First-principles data

When Zr on Y's site in YAl7N8 (Cm) is calculated with r²SCAN with HSE06 band edges (remark: further charges may be stable), the (+/0) level relative to the valence band maximum is 4.06 eV and the (+/0) level's depth below the conduction band minimum is 0.47 eV.
We ran r²SCAN with HSE06 band edges on Hg vacancy in Cu2HgSiSe4 (Pmn21) (remark: further charges may be stable) and found that its (0/−) level relative to the valence band maximum is 0.04 eV, its (0/−) level's depth below the conduction band minimum is 1.01 eV, its (−/2−) level relative to the valence band maximum is 0.15 eV and its (−/2−) level's depth below the conduction band minimum is 0.90 eV.